We ran RPBE on a dangling bond on an N atom bonded to three Ga, near Si3N4/polar-GaN interfaces (0.8 Å into the GaN from interface 2, the N face, (000-1), of GaN against Si3N4, total charge 0, reaction: N• + H2 → N-H + H) (remark: one path at one site in one model; the released atom ends up bonded, not free; not checked against measurements) and found that its ΔE_rxn (separated reactants → separated products) is 0.05 eV.
When a Ga dangling bond (backed by two As and one O) near the interface of Al2O3 on cation-terminated In0.5Ga0.5As(001) (0.5 Å into the In0.5Ga0.5As from interface 2, the lower cation-terminated (001) face of In0.5Ga0.5As against Al2O3, total charge 0, reaction: among the atoms of Ga• + HF, a step that breaks In-As, In-F, Al-O and O-H and forms Ga-F, In-H and Al-F) is calculated with LC-ωPBE (remark: one path at one site in one model; not checked against measurements), the ΔE_rxn (separated reactants → separated products) is 0.16 eV.